AgNi₂GaF₈ (100) [Cmmm] (10.0 Å film) was studied in r²SCAN, where its EA equals 5.46 eV. KLiZnTe₂ (100) [I4̄m2] (17.3 Å film) was studied in PBEsol, where its EA equals 3.11 eV. Within HSE06, CsSnF₂Br (010) [Cm] (7.1 Å film) is found to have an EA of 2.11 eV. The (110) surface of NaMnSi2O6 [C2/c] (12.6 Å film) was studied in PBEsol, where its EA equals 5.07 eV. RbK₂I₃ (010) [Immm] (10.7 Å film) was studied in HSE06, where its EA equals 1.44 eV. Within mTASK, MgCd₂Hg₂Se₅ (100) [I4̄m2] (6.5 Å film) is found to have an EA of 3.62 eV. Within HSEsol, a sheet of InSbSSe2 [P3m1] (1 layer) (remark: doubtful) is found to have an EA of 4.42 eV. Within r²SCAN, the (100) surface of Ga5P3As2 [C2] (17.5 Å film) is found to have an EA of 3.64 eV. Li₂CaAg₂As₂ (101̄1) [R3̄m] (3.7 Å film) was studied in r2SCAN+SOC, where its EA equals 3.44 eV. A 2D form of Mo₂SSeTe₂ [C2/m] (1 layer) was studied in r2SCAN+D3(BJ) (remark: doubtful), where its EA equals 4.60 eV. Within HSE06, TiIrGe (010) [Pnma] (7.9 Å film) is found to have an EA of 4.33 eV. Within PBEsol, a neutral vacancy on the Cl sublattice (site 1 of 3) in a sheet of AgCoCl₃ (20-atom cell) (remark: not the ground state) is found to have an EA of 5.66 eV.